Relaxed structures from a DFT study of these cases:
- a Si dangling bond (backed by three Si) with added Cl near the interface of Al2O3 on Si(001)
- a Si dangling bond (backed by three Si) near the interface of Al2O3 on Si(001)

They can include metastable forms and reference structures, such as a clean host or a free molecule. Learned potentials proposed many of the starting structures, and made any amorphous part.

A periodic cell (Al54ClH3O93Si104), relaxed in r2SCAN:
255
Lattice="10.8885 0 0 0 10.8885 0 0.0498 0.3116 31.9149" pbc="T T T"
O 1.442 4.23 0.044
O 4.019 7.102 0.112
Si 8.361 2.581 0.538
Si 0.229 5.289 0.516
Si 5.082 5.921 0.527
Si 5.943 10.473 0.518
Si 10.682 0.437 0.665
Si 2.552 3.177 0.701
Si 3.021 8.257 0.72
Si 7.653 8.798 0.734
Si 6.848 1.36 1.845
Si 1.363 6.959 1.805
Si 9.548 4.17 1.867
Si 6.767 6.959 1.869
Si 9.484 9.702 1.887
Si 1.409 1.544 1.958
Si 4.086 4.343 1.984
Si 4.274 9.686 2.017
Si 2.81 0.159 3.248
Si 5.497 2.851 3.16
Si 8.191 5.586 3.171
Si 0.017 8.31 3.175
Si 8.181 0.142 3.347
Si 10.874 2.857 3.318
Si 2.687 5.661 3.312
Si 5.511 8.277 3.388
Si 4.137 1.542 4.602
Si 1.363 4.247 4.643
Si 6.839 4.219 4.555
Si 9.541 6.958 4.567
Si 1.393 9.672 4.56
Si 9.547 1.503 4.682
Si 4.08 6.958 4.682
Si 6.862 9.647 4.713
Si 0.05 0.128 5.968
Si 5.471 0.163 5.994
Si 2.753 2.879 5.97
Si 8.176 2.89 5.985
Si 5.474 5.565 5.955
Si 10.893 5.613 5.976
Si 2.727 8.338 5.989
Si 8.229 8.286 6.017
Si 1.397 1.5 7.334
Si 4.117 4.228 7.329
Si 9.544 4.245 7.344
Si 6.831 6.924 7.341
Si 1.38 6.965 7.347
Si 4.096 9.685 7.347
Si 9.59 9.669 7.347
Si 6.833 1.52 7.359
Si 2.739 0.142 8.713
Si 8.22 0.145 8.695
Si 0.019 2.862 8.689
Si 5.463 2.885 8.702
Si 2.763 5.592 8.685
Si 8.193 5.589 8.717
Si 0.04 8.325 8.717
Si 5.468 8.307 8.69
Si 4.107 1.51 10.04
Si 1.39 4.23 10.033
Si 6.853 9.666 10.043
Si 9.559 1.504 10.09
Si 6.836 4.226 10.072
Si 4.122 6.939 10.07
Si 9.552 6.98 10.056
Si 1.383 9.674 10.097
Si 5.509 0.176 11.368
Si 2.732 2.847 11.388
Si 8.165 2.853 11.444
Si 0.031 5.612 11.373
Si 5.523 5.609 11.445
Si 2.749 8.291 11.425
Si 8.198 8.318 11.442
Si 10.905 0.137 11.478
Si 4.15 4.173 12.696
Si 9.529 4.287 12.713
Si 4.172 9.683 12.677
Si 1.393 1.516 12.812
Si 6.82 1.478 12.841
Si 1.369 6.929 12.787
Si 6.892 6.962 12.859
Si 9.509 9.676 12.857
Si 2.811 5.514 14.011
Si 10.833 2.938 14.061
Si 5.517 8.418 14.106
Si 2.843 10.986 14.064
Si 5.437 2.856 14.169
Si 8.261 5.566 14.233
Si 10.865 8.271 14.174
Si 8.14 0.141 14.282
Si 4.136 6.969 15.262
Si 1.433 4.186 15.369
Si 1.423 9.672 15.375
Si 9.488 1.655 15.525
Si 6.812 4.19 15.54
Si 4.09 1.464 15.562
Si 9.586 6.934 15.693
Si 6.755 9.675 15.724
Si 0.447 0.602 16.423
Si 2.152 2.278 16.575
Si 5.67 5.898 16.648
Si 2.662 8.136 16.621
Si 0.511 5.8 16.763
Si 7.944 2.725 17.044
Si 7.961 8.09 17.035
Si 5.583 0.424 17.1
O 1.564 7.014 17.169
O 6.839 6.892 17.297
O 6.957 1.378 17.512
H 0.131 0.311 17.85
H 4.869 5.358 17.763
O 3.598 8.717 17.79
O 2.206 2.35 18.237
O 0.429 5.029 18.206
O 8.511 8.745 18.4
O 8.282 3.349 18.471
O 5.186 0.368 18.737
Al 1.074 3.624 19.248
Al 1.62 0.849 19.286
O 1.513 10.025 19.267
Al 7.024 0.883 19.41
Al 3.747 8.266 19.45
O 8.786 0.609 19.598
O 2.519 4.671 19.575
O 5.45 7.623 19.583
O 0.348 2.05 19.674
Al 1.178 6.047 19.746
O 5.441 4.697 19.815
O 7.937 5.62 19.852
Al 8.653 9.634 19.934
Al 6.275 6.163 20.015
O 2.265 7.472 19.996
Al 7.631 3.781 20.143
O 10.706 7.205 20.084
O 6.586 2.293 20.314
Al 0.872 8.78 20.346
O 6.912 10.162 20.319
Al 4.441 11.086 20.425
O 2.897 1.044 20.511
Al 9.837 1.602 20.622
Al 3.923 4.426 20.561
O 0.304 4.677 20.578
Al 9.137 6.635 20.698
O 4.293 9.39 20.708
O 10.186 9.629 20.794
Al 6.039 8.7 20.977
O 8.097 8.11 21.086
O 9.079 3.135 21.153
O 4.149 3.035 21.616
O 6.119 6.63 21.768
O 5.236 0.729 21.927
O 10.63 0.931 22.033
O 6.94 4.06 22.044
O 3.423 5.496 21.988
Al 2.829 1.908 22.058
Al 5.862 2.499 22.062
Al 10.454 4.438 22.143
O 1.396 9.214 22.1
O 9.1 5.69 22.225
O 1.542 3.114 22.372
Al 10.659 10.035 22.508
Al 4.668 6.466 22.74
O 6.238 9.137 22.74
O 7.382 1.669 22.899
Al 8.227 8.445 22.89
Al 6.687 10.93 22.905
Al 8.341 3.118 22.962
Al 2.192 4.646 22.966
O 0.737 5.605 23.053
Al 7.24 5.576 23.093
O 10.017 8.302 23.17
O 8.376 10.222 23.238
O 2.195 0.89 23.328
O 4.001 7.963 23.252
O 10.086 3.167 23.437
Al 2.448 8.771 23.397
Al 0.444 1.805 23.504
Al 10.923 6.991 23.947
O 5.308 2.731 23.958
O 5.505 5.569 23.972
O 7.673 7.146 23.954
O 10.772 10.822 24.235
O 7.968 4.344 24.297
Al 5.003 9.176 24.271
O 3.012 4.131 24.417
O 5.758 10.828 24.499
O 1.488 7.842 24.562
Al 4.772 4.206 24.701
O 3.226 9.757 24.715
Al 9.156 10.49 24.828
Al 2.17 0.445 25.082
Al 5.096 1.423 25.083
O 1.059 2.057 25.289
O 10.265 6.159 25.354
Al 8.887 5.057 25.584
Al 7.42 7.677 25.647
O 5.728 8.286 25.635
O 3.468 1.577 25.694
O 8.577 9.051 25.681
Al 2.332 3.165 25.845
O 8.583 0.615 26.179
Al 2.035 8.439 26.183
O 7.723 6.079 26.43
O 1.466 10.222 26.426
O 4.509 4.342 26.478
O 1.859 4.909 26.541
O 5.897 2.02 26.555
O 3.499 7.433 26.748
O 9.888 4.215 26.8
Al 0.286 5.748 26.919
Al 3.4 5.701 27.051
Al 7.373 1.367 27.169
O 0.842 7.517 27.167
Al 5.209 8.105 27.408
Al 8.254 9.75 27.352
O 7.283 8.274 27.633
O 2.757 2.886 27.73
Al 4.748 2.863 27.671
Al 0.433 10.854 27.728
O 9.967 9.711 27.938
Al 9.691 2.967 27.977
O 7.98 2.644 28.168
Al 7.638 6.579 28.156
O 7.071 10.881 28.204
O 10.637 1.511 28.321
O 5.684 6.544 28.264
O 9.496 6.835 28.442
O 4.712 9.416 28.382
Al 10.673 8.119 28.46
O 0.545 5.205 28.68
O 4.456 1.346 28.768
O 3.338 5.276 28.835
Al 2.727 1.531 28.942
O 5.623 3.778 28.948
Al 1.935 4.181 28.864
O 1.814 10.935 28.929
Al 5.482 10.743 29.125
O 7.984 5.226 29.291
Al 5.022 5.402 29.408
Al 7.306 3.637 29.517
Al 9.838 5.394 29.597
O 9.916 3.5 29.671
O 1.666 2.68 29.89
O 0.61 8.555 29.86
Al 10.867 2.064 30.16
Al 1.407 9.933 30.364
Cl 8.138 8.62 30.659
O 5.687 10.931 30.855
O 0.384 0.419 31.019
O 5.512 5.552 31.038
O 7.533 3.159 31.144
O 10.305 6.003 31.149
H 3.424 2.86 31.546
O 2.608 9.632 31.517
O 9.778 1.984 31.88

A periodic cell (Al54ClH3O93Si104), relaxed in HSE06:
255
Lattice="10.8885 0 0 0 10.8885 0 0.0498 0.3116 31.9149" pbc="T T T"
O 1.417 4.216 0.1
O 4.001 7.099 0.14
Si 0.213 5.283 0.541
Si 5.07 5.924 0.538
Si 5.937 10.468 0.537
Si 8.36 2.583 0.551
Si 10.677 0.457 0.675
Si 2.534 3.171 0.739
Si 3.002 8.25 0.744
Si 7.648 8.803 0.766
Si 1.351 6.952 1.829
Si 6.844 1.361 1.856
Si 9.533 4.171 1.891
Si 6.753 6.962 1.888
Si 9.482 9.715 1.905
Si 1.394 1.545 1.995
Si 4.083 4.343 1.998
Si 4.262 9.684 2.03
Si 5.494 2.851 3.172
Si 8.178 5.591 3.189
Si 0.01 8.315 3.191
Si 2.805 0.158 3.268
Si 10.862 2.864 3.342
Si 2.684 5.66 3.328
Si 8.178 0.149 3.361
Si 5.503 8.282 3.403
Si 4.134 1.545 4.614
Si 6.832 4.22 4.57
Si 9.533 6.963 4.579
Si 1.389 9.673 4.576
Si 9.539 1.508 4.702
Si 1.36 4.25 4.659
Si 4.075 6.961 4.696
Si 6.858 9.652 4.723
Si 0.047 0.131 5.979
Si 5.469 0.167 6.003
Si 2.75 2.881 5.981
Si 8.17 2.895 6
Si 5.47 5.568 5.966
Si 10.89 5.619 5.985
Si 2.723 8.341 6.003
Si 8.224 8.291 6.027
Si 1.395 1.503 7.342
Si 4.114 4.232 7.338
Si 6.828 6.928 7.348
Si 6.83 1.524 7.37
Si 9.543 4.25 7.352
Si 1.377 6.968 7.357
Si 4.095 9.69 7.355
Si 9.588 9.673 7.355
Si 2.74 0.147 8.718
Si 8.22 0.151 8.7
Si 0.02 2.867 8.694
Si 5.461 2.89 8.709
Si 2.762 5.597 8.691
Si 8.193 5.596 8.722
Si 0.039 8.331 8.723
Si 5.469 8.312 8.694
Si 4.107 1.514 10.045
Si 1.392 4.233 10.036
Si 6.856 9.67 10.045
Si 9.561 1.509 10.093
Si 6.836 4.233 10.074
Si 4.124 6.945 10.073
Si 9.554 6.985 10.059
Si 1.384 9.68 10.101
Si 5.513 0.181 11.367
Si 2.733 2.852 11.391
Si 8.168 2.861 11.442
Si 0.036 5.617 11.372
Si 5.526 5.617 11.445
Si 2.752 8.298 11.425
Si 8.201 8.324 11.443
Si 0.021 0.144 11.479
Si 4.153 4.18 12.693
Si 9.533 4.293 12.707
Si 4.178 9.689 12.674
Si 1.397 1.521 12.815
Si 6.823 1.487 12.837
Si 1.374 6.935 12.784
Si 6.896 6.968 12.857
Si 9.514 9.684 12.853
Si 2.816 5.522 14.007
Si 10.835 2.944 14.056
Si 5.523 8.424 14.102
Si 2.854 10.995 14.061
Si 5.444 2.867 14.164
Si 8.271 5.574 14.226
Si 10.873 8.278 14.165
Si 8.146 0.15 14.271
Si 4.148 6.969 15.259
Si 1.434 4.193 15.359
Si 1.438 9.673 15.361
Si 9.494 1.658 15.515
Si 6.828 4.197 15.53
Si 4.1 1.476 15.555
Si 9.596 6.943 15.683
Si 6.766 9.686 15.71
Si 0.463 0.608 16.398
Si 2.154 2.285 16.559
Si 5.694 5.906 16.641
Si 2.672 8.135 16.612
Si 0.517 5.805 16.758
Si 7.954 2.729 17.036
Si 7.975 8.106 17.021
Si 5.6 0.436 17.085
O 1.566 7.02 17.143
O 6.852 6.915 17.272
O 6.972 1.382 17.498
H 0.153 0.319 17.826
H 4.916 5.358 17.767
O 3.593 8.707 17.793
O 2.185 2.356 18.22
O 0.445 5.041 18.205
O 8.52 8.758 18.385
O 8.284 3.349 18.463
O 5.205 0.376 18.719
Al 1.074 3.625 19.247
Al 1.619 0.853 19.282
O 1.494 10.033 19.279
Al 7.034 0.887 19.401
Al 3.739 8.262 19.451
O 8.791 0.606 19.599
O 2.511 4.667 19.597
O 5.437 7.607 19.61
O 0.352 2.051 19.679
O 5.422 4.699 19.824
Al 1.17 6.044 19.752
O 7.928 5.611 19.857
Al 8.653 9.631 19.928
Al 6.267 6.15 20.046
O 2.253 7.473 19.994
Al 7.64 3.774 20.14
O 10.699 7.199 20.091
O 6.589 2.294 20.306
Al 0.863 8.779 20.349
O 6.916 10.164 20.305
Al 4.455 0.21 20.404
O 2.911 1.053 20.492
Al 9.841 1.597 20.623
Al 3.915 4.423 20.579
O 0.293 4.671 20.574
Al 9.129 6.63 20.7
O 4.296 9.404 20.683
O 10.175 9.619 20.802
Al 6.034 8.716 20.964
O 9.076 3.126 21.149
O 8.087 8.105 21.079
O 4.149 3.028 21.627
O 6.126 6.606 21.791
O 5.241 0.729 21.913
O 10.627 0.921 22.032
O 6.944 4.051 22.046
O 3.424 5.489 22.009
Al 2.833 1.895 22.052
Al 5.867 2.495 22.058
Al 10.451 4.438 22.142
O 1.386 9.199 22.105
O 9.099 5.687 22.224
O 1.553 3.105 22.381
Al 10.654 10.027 22.511
O 6.23 9.135 22.728
Al 4.672 6.459 22.753
O 7.379 1.665 22.898
Al 8.22 8.438 22.885
Al 6.681 10.927 22.9
Al 8.341 3.115 22.955
Al 2.19 4.636 22.977
O 0.735 5.596 23.052
Al 7.239 5.57 23.095
O 4 7.961 23.247
O 10.01 8.295 23.177
O 8.364 10.212 23.242
O 2.188 0.872 23.314
O 10.088 3.159 23.423
Al 2.442 8.76 23.396
Al 0.448 1.799 23.494
Al 10.921 6.984 23.945
O 5.309 2.728 23.963
O 5.505 5.561 23.984
O 7.669 7.144 23.953
O 10.762 10.816 24.235
O 7.981 4.343 24.294
Al 4.998 9.171 24.267
O 3.005 4.143 24.441
O 5.744 10.822 24.485
O 1.487 7.83 24.562
Al 4.771 4.198 24.705
O 3.215 9.742 24.714
Al 9.149 10.475 24.827
Al 2.163 0.433 25.07
Al 5.098 1.418 25.081
O 1.067 2.048 25.277
O 10.281 6.143 25.355
Al 8.893 5.056 25.583
Al 7.417 7.675 25.646
O 5.726 8.289 25.636
O 3.466 1.561 25.667
O 8.578 9.039 25.681
Al 2.351 3.134 25.842
O 8.56 0.587 26.184
Al 2.036 8.434 26.18
O 7.736 6.082 26.428
O 1.471 10.218 26.432
O 4.524 4.336 26.48
O 5.892 2.002 26.561
O 1.868 4.871 26.609
O 3.502 7.425 26.745
O 9.887 4.211 26.803
Al 0.284 5.745 26.93
Al 3.426 5.695 27.055
Al 7.368 1.354 27.182
O 0.844 7.51 27.164
Al 8.254 9.75 27.345
Al 5.219 8.105 27.413
O 7.282 8.271 27.63
O 2.794 2.859 27.711
Al 4.763 2.86 27.684
Al 0.442 10.85 27.738
O 9.969 9.713 27.925
Al 9.689 2.967 27.982
O 7.98 2.637 28.169
Al 7.646 6.579 28.153
O 7.076 10.873 28.22
O 10.643 1.513 28.317
O 5.69 6.54 28.261
O 4.726 9.41 28.393
O 9.497 6.843 28.452
Al 10.673 8.124 28.451
O 0.537 5.212 28.685
O 4.471 1.345 28.79
Al 1.938 4.187 28.777
O 3.354 5.265 28.827
Al 2.742 1.538 28.948
O 1.82 10.949 28.942
O 5.639 3.779 28.957
Al 5.489 10.735 29.144
O 7.994 5.226 29.287
Al 5.03 5.4 29.412
Al 7.324 3.637 29.525
Al 9.844 5.398 29.605
O 9.913 3.496 29.672
O 0.607 8.589 29.84
O 1.675 2.708 29.852
Al 10.889 2.078 30.15
Al 1.405 9.949 30.376
Cl 8.157 8.627 30.704
O 5.687 10.919 30.875
O 0.398 0.45 31.033
O 5.497 5.569 31.045
O 7.54 3.173 31.156
O 10.306 5.991 31.163
O 2.577 9.62 31.547
H 3.377 2.84 31.573
O 9.777 1.996 31.897
